Compound & Space group & Case & Method & Electron effective mass [electron masses] \\
\hline
AlGa₃In₂N₆ & P31m, trigonal & -3% uniaxial strain along [1-100] & PW91 & 0.15 \\
AsBaCdF & P4/nmm, tetragonal & - & DFT-LDA & 0.24 \\